formula  symmetry  theory  remark  adsorption energy of S by RPBE [eV]
orthorhombic HgAg(001) slab  Pmma  RPBE  relaxed again to a volume 9% larger than its try's  0.14